Calculated properties

LDA predicts that hexagonal ZrLiNO [P-6m2] has a heat of formation of -2.35 eV/atom.
MACE-MPA-0 (machine-learned potential) predicts that tetragonal Ru2CaGe2 [I4/mmm] has a heat of formation of -0.52 eV/atom.